| Compound | System | Method | Remark | ΔE_B(O 1s, initial state) with respect to the pristine-film O average [eV] | Initial-state chemical shift of the O 1s XPS binding energy from the same atom's defect-free value [eV] |
|---|---|---|---|---|---|
| amorphous InGaZnO4 | O atom (bonded to 2 Ga and 1 Zn; 2.97 Å from the defect) at an O vacancy holding two H (charge +2; as one H on metal and a hydroxyl; the missing O was bonded to 2 In, 1 Ga and 1 Zn; nearest metals In at 2.0 Å, Zn at 2.1 Å, Ga at 2.3 Å, In at 2.8 Å and Zn at 3.2 Å) | r²SCAN | not checked against measurements; a learned potential made the glass; without the cell's charged background, about 0.2 eV higher per unit of positive charge; with the core hole its sign may differ | 0.63 | 0.04 |